DFT results

Formula	System	Method	Remark	Result
amorphous SiO<sub>2</sub> with 4.1 OH/nm²	reaction [C6H4N3]* + Hf(NMe2)4 → NMe2* + [C6H4N3]Hf(NMe2)3 (Hf(NMe2)4 = tetrakis(dimethylamido)hafnium) at a full inhibitor layer of benzotriazole (bound by benzotriazole + OH* → C6H4N3* + H2O; 2.1 per nm²), 1.45 nm² supercell	r2SCAN+rVV10	an unconfirmed saddle; one patch of a glass that a learned potential made; the slab has a lower form	Bader charge of the reacting Si atom at the transition state 3.28 e; Bader charge of the reacting Hf atom at the transition state 2.45 e
β-Si3N4(0001) with 6.0 NH2 and 6.0 NH per nm²	etch step (*N)2(*NH)SiF + H2O(g) → (*N)2SiF(OH)···*NH2 (H2O adding across the Si-N back bond (to *NH); biaxially strained by +4%), 1.62 nm² cell	r2SCAN+rVV10	charges from the smooth valence density	Bader charge of the reacting Si atom at the transition state 3.13 e; Bader charge of the reacting N atom at the transition state -1.91 e; Bader charge of the reacting O atom at the transition state -1.41 e; Bader charge of the reacting H atom at the transition state 0.58 e